Computed values

## PdSiC [F-43m, #216]
DFT (LDA) results
density of states N(E) averaged over approximately E$_F$ ± 0.2 eV: 0.464 states/eV per atom
Fermi velocity averaged over the Fermi surface: 5.058 10⁵ m/s

## Co$_2$PdPtCu$_4$ [P4mm, #99]
WC results
density of states N(E) averaged over approximately E$_F$ ± 0.2 eV: 0.755 states/eV per atom
DOS spin polarization near E$_F$: -51.87 %
highest spin magnetic moment among all atomic sites: 1.885 μ_B

## VSe2, sheet, +1% uniaxial strain along a shortest lattice vector, other dimensions held
DFT-PBEsol results
remark: not the ground state; doubtful
density of states N(E) averaged over approximately E$_F$ ± 0.2 eV: 0.696 states/eV per atom
DOS spin polarization near E$_F$: -11.49 %
highest spin magnetic moment among all atomic sites: 0.312 μ_B

## CoAl$_2$ [P-3m1, #164], at 2 GPa
DFT (r2SCAN) results
density of states N(E) averaged over approximately E$_F$ ± 0.2 eV: 0.443 states/eV per atom
DOS spin polarization near E$_F$: -21.18 %
highest spin magnetic moment among all atomic sites: 0.963 μ_B

## ReSSe [R3m, #160]
DFT (LDA) results
density of states N(E) averaged over approximately E$_F$ ± 0.2 eV: 0.651 states/eV per atom
Fermi velocity averaged over the Fermi surface: 3.689 10⁵ m/s

## GaSb [I-4m2, #119]
r2SCAN+D3(BJ) results
density of states N(E) averaged over approximately E$_F$ ± 0.2 eV: 0.346 states/eV per atom
Fermi velocity averaged over the Fermi surface: 13.05 10⁵ m/s

## ZrRu$_2$Nb$_2$N$_5$ [Imm2, #44], at 10 GPa
DFT-PBEsol results
density of states N(E) averaged over approximately E$_F$ ± 0.2 eV: 0.492 states/eV per atom

## Na$_4$CdTl$_3$ [P-4m2, #115], (100) in-plane biaxial strain of -2%
revPBE results
density of states N(E) averaged over approximately E$_F$ ± 0.2 eV: 0.291 states/eV per atom
strain energy: 2.840 meV atom⁻¹
⟨σ$_∥$⟩ (tension positive): -0.853 GPa

## Fe3Sn [P63/mmc], no spin
DFT (r2SCAN) results
density of states N(E) averaged over approximately E$_F$ ± 0.2 eV: 2.881 states/eV per atom

## CuGe$_3$Te$_4$ [Cmmm, #65], +1.6% [001] uniaxial strain
DFT (r2SCAN) results
density of states N(E) averaged over approximately E$_F$ ± 0.2 eV: 0.412 states/eV per atom

## AgCuAl [P3m1]
DFT-PBEsol results
density of states N(E) averaged over approximately E$_F$ ± 0.2 eV: 0.304 states/eV per atom
Fermi velocity averaged over the Fermi surface: 9.243 10⁵ m/s

## AsTe [Fm-3m, #225], (001) in-plane biaxial strain of +1%
rev-vdW-DF2 results
density of states N(E) averaged over approximately E$_F$ ± 0.2 eV: 0.586 states/eV per atom
Fermi velocity averaged over the Fermi surface: 14.13 10⁵ m/s
strain energy: 2.608 meV atom⁻¹
⟨σ$_∥$⟩ (tension positive): 1.500 GPa

## Ti$_4$Al$_2$CN [P-3m1, #164], (0001) in-plane biaxial strain of -0.5%
DFT-PBE results
density of states N(E) averaged over approximately E$_F$ ± 0.2 eV: 0.455 states/eV per atom
strain energy: 0.660 meV atom⁻¹
⟨σ$_∥$⟩ (tension positive): -1.528 GPa

## MoPt [Pmma]
TPSS results
density of states N(E) averaged over approximately E$_F$ ± 0.2 eV: 0.698 states/eV per atom
Fermi velocity averaged over the Fermi surface: 3.867 10⁵ m/s

## Au$_2$GeP$_2$ [Cmcm, #63], cell parameters taken from Au$_2$PbP$_2$
DFT-PBEsol results
remark: doubtful
density of states N(E) averaged over approximately E$_F$ ± 0.2 eV: 0.316 states/eV per atom

## B2 YRh [Pm-3m]
DFT (r2SCAN) results
density of states N(E) averaged over approximately E$_F$ ± 0.2 eV: 0.486 states/eV per atom